Q: What does DFT-r2SCAN give for Cu6AuSi (Amm2)?
A: The formation energy from the elements is -0.01 eV atom⁻¹.

Task: estimate the r2SCAN+rVV10 result for La6CAs2 (P2_1/c).
Answer: formation energy from the elements -0.86 eV atom⁻¹